First-principles data

orthorhombic Pca21 ZrO2 in which Y atoms clustered next to one another take 12.5% of the metal sites and 3.12% of the O atoms are removed to balance the charge, fully relaxed Zr28Y4O62 supercell by r2SCAN+rVV10 (remark: not checked against measurements; the polar phase is strongly distorted) -> isotropic aggregate bulk modulus, (KV + KR)/2 209 GPa, arithmetic mean of the Voigt and Reuss shear moduli 90 GPa
gas-phase dissociation SeMe(SiH3) → SeMe + SiH3 by PBE0-D3(BJ)//ωB97X-D3(BJ) (remark: not checked against measurements) -> bond cleavage energy at 0 K 3.06 eV
freestanding polar orthorhombic (Pmn2_1) HfO2 (110) slab with 5 cation layers, -1.5% biaxially strained bare slab, indexed to a 3.4 × 5.1 × 3.8 Å cell by r2SCAN+rVV10 (remark: not checked against measurements) -> bulk in-plane stress parallel to the 7.12 Å cell axis at the film's strain (negative if compressive) -5.87 GPa, in-plane stress perpendicular to the 7.12 Å cell edge in the bulk crystal at the same strain (tensile positive) -4.95 GPa, in-plane shear stress along the 7.12 Å cell axis (absolute value, bulk reference at the same strain) 0.92 GPa, surface stress fxx (x along the 7.12 Å cell edge, tensile > 0) 5.32 N/m, tension-positive surface stress at right angles to the cell's 7.12 Å side 4.63 N/m, magnitude of the surface shear stress along the 7.12 Å cell edge 0.66 N/m
gaseous i-C4H10, name: isobutane by B2GP-PLYP-D3(BJ)//ωB97X-D3(BJ) -> ionisation energy (vertical) 11.48 eV, AIE 10.25 eV
amorphous SiO2 with a methylated surface, used as a model of SiOCH, having 2.8 Si-CH3 and 1.4 OH per square nanometer, reaction O-H* + MoCl5 → O-MoCl4* + HCl at a full inhibitor layer of bis(dimethylamino)dimethylsilane (bound by SiMe2(NMe2)2 + H* → SiC4H12N* + C2H7N; 0.7 per nm²), 1.45 nm² surface unit cell by rev-vdW-DF2//r2SCAN+rVV10 (remark: not checked against measurements; one patch of a glass that a learned potential made; the slab may have a lower form) -> reaction energy from the separated reactants to the adsorbed products 0.67 eV, reaction energy between isolated reactants and isolated products 0.93 eV
Ru (space group P6_3/mmc, hexagonal), under [0001] uniaxial compressive stress by DFT (r2SCAN) -> shortest Ru–Ru bond length at peak stress among bonds present in the unstrained crystal 2.48 angstrom, longest Ru–Ru bond length at peak stress (bonds as defined in the unstrained crystal) 2.89 angstrom
the reaction CH2NH* → CH2* + NH* on Al-terminated RuAl(100) by RPBE//rev-vdW-DF2 -> transition-state energy relative to the adsorbed reactant 1.43 eV, apparent activation energy relative to the gas-phase reactant 0.25 eV
β-Si3N4(0001) (NH2: 6.0 nm⁻², NH: 6.0 nm⁻²), band of the wag of NH2 bonded to two Si (mixed with the twist of NH2 bonded to two Si; one mode per cell) at the reacting site after the step N-H* + MoCl5 → N-MoCl4* + HCl, 1.5 nm² supercell by DFT (PBEsol) (remark: such values missed their lab check in r2SCAN+rVV10; the product may have lower forms) -> band position (harmonic approximation) 1257 cm^-1
O vacancy in amorphous In–Ga–Zn–O with a cation ratio In:Ga:Zn of 2:1:2, sample mean, EF at the conduction-band edge, referenced to ½O2 by DFT (r2SCAN) (remark: a learned potential made the glass; not checked against measurements) -> formation energy of the most favorable site in the +2 charge state 1.56 eV, formation energy of the most favorable site in the 0 charge state 2.55 eV
amorphous Al2O3 with 7.2 OH per nm², reaction O-[C3H9Si]* + MoCl5 → O-MoCl4* + [C3H9Si]Cl at a full inhibitor layer of (dimethylamino)trimethylsilane (bound by SiMe3(NMe2) + H* → SiC3H9* + C2H7N; 2.7 per nm²), less one molecule per cell,, 1.11 nm² cell, gas at 10 Pa by transition-state theory on rev-vdW-DF2//r2SCAN+rVV10 (remark: not checked against measurements; one patch of a glass that a learned potential made; the slab has a lower form; with estimated vibrations) -> lg(r_net / s⁻¹) per site, competing pathways excluded, T = 250 °C -2.8, lg(r_net / s⁻¹) per site, competing pathways excluded, T = 400 °C -2.2, lg(r_net / s⁻¹) per site, competing pathways excluded, T = 550 °C -1.8
gas-phase reaction Se(OEt)2 + NH3 → Se(NH2)(OEt) + EtOH by transition-state theory on ωB97M(2)//PBE0-D3(BJ) (remark: not checked against measurements; the barrier from the reactants' complex may be much higher) -> log10 k_eff (s⁻¹) per molecule at 100 Pa co-reactant pressure and 200 °C -13.8, log10 k_eff (s⁻¹) per molecule at 100 Pa co-reactant pressure and 300 °C -11.0, log10 k_eff (s⁻¹) per molecule at 100 Pa co-reactant pressure and 400 °C -9.0
gas-phase ion-pair formation e⁻ + Zr(MeCp)(OMe) → Zr(OMe)⁺ + MeCp⁻ + e⁻ by r2SCAN-D4//ωB97X-D3(BJ) (remark: not checked against measurements) -> thermochemical threshold Eth(0 K) 8.72 eV
B-Nb2O5, F_O center, 8f Wyckoff site, 2 Nb neighbours, mean distance 1.94 Å by DFT (r2SCAN) -> number of unpaired electrons in the +1 charge state 0.0, number of unpaired electrons in the 0 charge state 1
reaction Si3H8* + Cl* → SiH3SiH2SiH2* + HCl* on the Ni/Si-terminated NiSi(111) surface by r2SCAN+rVV10//rev-vdW-DF2 (remark: the same calculation in rev-vdW-DF2 missed its lab check) -> E_act vs. separately adsorbed reactants 1.30 eV
amorphous Ga-Zn-O with Ga:Zn = 5:1, O atom (bonded to 2 Ga and 1 Zn; 2.88 Å from the defect) at an O vacancy holding one H (charge +1; as H on metal; the missing O was bonded to 3 Ga; nearest metals Ga at 2.0 Å, Ga at 2.4 Å, Ga at 2.5 Å, Ga at 3.1 Å and Zn at 3.5 Å) by DFT (r2SCAN) (remark: not checked against measurements; a learned potential made the glass; without the cell's charged background, about 0.2 eV higher per unit of positive charge; with the core hole its sign may differ) -> initial-state O 1s core-level shift (CLS) from the mean O binding energy in the defect-free film -0.22 eV, O 1s binding energy shift without final-state effects, relative to the same atom in the absence of the defect -0.02 eV
disordered RuO2 layer on Ru(0001), with 3.8 OH per nm² (a model of ruthenium's native oxide), reaction O-H* + Hf(NMe2)4 → O-Hf(NMe2)3* + HNMe2 (Hf(NMe2)4 = tetrakis(dimethylamido)hafnium) at a full inhibitor layer of aniline (bound by aniline + OH* → C6H6N* + H2O; 3.8 per nm²), less one molecule per cell,, 1.57 nm² surface unit cell by optB88-vdW//r2SCAN+rVV10 (remark: not checked against measurements; its electronic state is in doubt; one patch of a glass that a learned potential made; the top may be a constrained point on the way into the layer) -> ETS − E(separated reactants) -0.67 eV, inhibitor-induced shift in transition-state energy (inhibited minus uninhibited surface, each at its best site) 2.55 eV